{"compound": "m-WO3(001), initially bare, θ(HCl) = 1.8 nm⁻²", "system": "simulation cell with a 1.08 nm² cross-section parallel to the surface", "method": "r2SCAN+rVV10", "mean Bader charge (added Cl bonded to 1 W) [e]": -0.50, "mean Cl-W bond length (added Cl bonded to 1 W) [Å]": 2.329}
{"compound": "Ga_Si near the Si3N4/GaN polar-face interfaces", "system": "5.0 Å into the amorphous Si3N4 from interface 2, the N face, (000-1), of GaN against Si3N4, at a site bonded to 4 N", "method": "HISS", "remark": "one site in one model; the same calculation in HSE06 missed its lab check", "transition level above valence band of GaN (0/-1) [eV]": 2.51}